Calculations on VNi2Si3 (space group P-4m2) with r²SCAN+SOC yield an average DOS within approximately ±0.4 eV of the Fermi level of 0.590 states/eV per atom.

With r2SCAN, we obtain for Cr2Mo3W3N8 (space group P3m1) an elastic stiffness c33 of 781.1 GPa, an elastic stiffness c44 of 224.0 GPa and a Poisson's ratio (Hill) of 0.242.

Calculations on Cu2SrB2O6 (space group I4/mcm) with HISS (remark: not the ground state; doubtful) yield a theoretical widest DOS gap near the Fermi level EF of 4.394 eV.

With PBEsol, we obtain for the neutral point defect Si_Sn (site 2 of 3) in Sn3Ge2Si3 (space group Pmm2) (32-atom cell, from the pure elements) an E_f of -0.04 eV.

With rev-vdW-DF2, we obtain for an ultrathin sheet of α-germanium monosulfide (1 layer) (remark: doubtful: it relaxed to a cell whose proportions differ from the given one's by over 8%) a cleavage energy of 0.50 J m⁻².

With r²SCAN+rVV10, we obtain for ZnNi2Mn (space group Fm-3m) a theoretical energy gap of 0.00 eV.

Calculations on a (11-20)-oriented surface of Ga2Mo3TiC2 (space group P3m1) (6.1 Å film) with HSE06 (remark: doubtful: it includes the strain energy of another functional's geometry) yield a specific surface energy of 2.57 J m⁻².

With LC-ωPBE, we obtain for the point defect Au_Mn in MnSc2S4 (space group C2/m) (1 in 4) a total magnetic moment per cell of 4 Bohr magnetons and a maximum local spin moment of 4.552 Bohr magnetons.

Calculations on the neutral point defect Vac_Cr in Ni2Cr (space group I4/mmm) (27-atom cell, Ni-rich) with PBEsol yield an E_f of 1.98 eV.

With HSE06, we obtain for a neutral S vacancy (site 2 of 5) in Hg2Zn6S5Se3 (space group R3m) (48-atom cell, from the pure elements) an E_f of 2.43 eV.

Calculations on SRO (space group P63/mmc) with PBEsol yield a net spin moment of 0.13 μB/atom. As measured, SrRuO3 (orthorhombic perovskite, Pnma) has a saturation moment per atom of 0.28 μB.

Calculations on CrNiP (space group Pnma) with HSE06 (remark: not the ground state) yield an average DOS within approximately ±0.4 eV of the Fermi level of 0.122 states/eV per atom, a spin polarization near the Fermi level of 53.42 % and a maximum local spin moment of 3.035 Bohr magnetons.

Calculations on the (001) surface of YScO3 (space group Pnma) (5.4 Å film) with HSE12 yield an electron affinity (EA) of 1.90 eV.

With HSE06, we obtain for the point defect Nb_In in thortveitite-type indium germanate (1 in 6) an energy of substitution of -0.81 eV.

Calculations on the neutral point defect Ca_Pd in InPdCa2 (space group P4/mmm) (32-atom cell, from the pure elements) with r2SCAN yield an E_f of 2.17 eV.

Calculations on a (110)-oriented surface of HgRb2O2 (space group I4/mmm) (5.8 Å film) with PBEsol yield a specific surface energy of 0.16 J m⁻².

Calculations on Pb4AsI5 (space group C2/m) with HISS+SOC yield a theoretical energy gap of 0.75 eV.

Calculations on a (001)-oriented surface of vanadium (space group Pm-3n) (6.5 Å film) with LDA (remark: doubtful: it includes the strain energy of another functional's geometry) yield a specific surface energy of 2.95 J m⁻². Experiment gives V (bcc, Im-3m) a mean surface energy of 2.5 J/m².

Calculations on a (110)-oriented surface of AlRu3Ta4 (space group P4/mmm) (4.2 Å film) with HSEsol yield an average DOS within approximately ±0.2 eV of the Fermi level of 0.742 states/eV per atom.

With PBEsol+DMFT, we obtain for ruthenium(III) iodide (space group P63/mcm) a highest instantaneous on-site magnetic moment of the d electrons of 1.457 Bohr magnetons.

Calculations on a (001) surface slab of Sn3Pd4Mg2 (about 9 Å thick ({0001} on the underlying hexagonal axes), with Pb for the outermost Sn) with HSE12s yield an E_vac − EF of 4.42 eV.

With HSE06, we obtain for the neutral point defect Vac_Cd (site 1 of 6) in HgCd6S3Te4 (space group R3m) (42-atom cell) (remark: doubtful: the moment doesn't fit the electron count, so bands are partly filled on this k-mesh) a theoretical E_LUMO − E_HOMO of 0.000 eV, a total magnetic moment per cell of 0.996 Bohr magnetons and a maximum local spin moment of 0.126 Bohr magnetons.

Calculations on Ag2MgTeSe4 (space group Imma) with PBEsol (remark: without LO-TO splitting) yield a highest optical phonon frequency at Γ of 233 cm-1.

With r2SCAN, we obtain for a (100)-oriented surface of Rh3GeBi2 (space group Cmc21) (17.4 Å film) an E_vac − EF of 4.33 eV.